compound & symmetry & case & method & ⟨d$_{NN}$⟩ [Å] & shortest Mo–neighbor distance in the first coordination shell [Å] & largest Mo–ligand distance in the first coordination shell [Å] \\
\hline
WMo$_3$S$_4$Te$_4$ & P$\bar{6}$m2 & +2.25% shear strain between [11-20] and [1-100] & r2SCAN+D3(BJ) & 2.558 & 2.430 & 2.697 \\